First-principles data

Task: estimate the DFT (PBE) result for Ti2ZrWSi4 [Pm, no. 6].
Answer: average of the 7 shortest interatomic distances from the W site 2.670 Å